Task: estimate the ωB97M-V/C-PCM//B3LYP-D4 with no outer waters and a literature proton hydration energy result for the aqueous equilibrium [Sn(NH3)(H2O)4]²⁺ ⇌ [Sn(NH3)(OH)(H2O)2]⁺ + H2O + H⁺ (remark: the same calculation in ωB97M-V/SMD missed its lab check).
Answer: pKa at 25 °C -5.7

Q: What does r2SCAN-D4/SMD//B3LYP-D4 with 12 explicit outer waters give for [Sn(H3SiO4)(OH)3(H2O)2] = [Sn(H3SiO4)(OH)4(H2O)]⁻ + H⁺ in aqueous solution (ligand, in any protonation state: silicate) (remark: the same calculation in ωB97M-V/SMD missed its lab check; the method's mean absolute error on like measurements is 2.6 log units)?
A: The pKa at 25 °C is 3.1.

Q: What does ωB97M-V/SMD//B3LYP-D4 with 12 explicit outer waters give for the dissociation of aqueous [HfF(OH)3(H2O)3] into [HfF(OH)4(H2O)]⁻, H⁺ and H2O (remark: this method missed its lab check; the method's mean absolute error on like measurements is 1.6 log units)?
A: The pKa at 25 °C is 6.9 and the standard Gibbs energy of reaction at 25 °C is 39.1 kJ/mol.

Task: estimate the r2SCAN-D4/SMD//B3LYP-D4 with 12 explicit outer waters result for the loss of H⁺ and H2O from [Hg(C2H5NO2)(OH)(H2O)]⁺ to give [Hg(C2H4NO2)(OH)] in water (ligand, in any protonation state: glycinate) (remark: the same calculation in ωB97M-V/SMD missed its lab check; the method's mean absolute error on like measurements is 2.6 log units).
Answer: pKa at 25 °C 1.3